Compound & System & Theory & Remark & Stretched Mo-Br bond length in the TS geometry (bond breaking) [angstrom] & Bromine-silicon distance in the activated complex (bond being formed) [angstrom] & Rigid-slab imaginary frequency at the first-order saddle point, given as a positive number [cm⁻¹] & Bader charge on the adsorbate in the transition state (net) [e] & ZPE correction to the forward barrier [eV] \\
\hline
step MoBr$_4$* + Si* → MoBr$_3$* + SiBr* on Si-terminated Mo$_3$Si(110) at a pre-existing Si coverage of 17.7 per nm² & simulation cell of 1.35 nm² in the surface plane & rev-vdW-DF2 & the barrier may be too high, as the path starts above the reactants' lowest state; the search may have missed a lower arrangement of the layer; a lower path, on which other bonds change too, may exist; the barrier may be too low, as DFT didn't follow the whole path; DFT didn't follow the whole path & 2.61 & 3.08 & 99 & -0.79 & -0.01 \\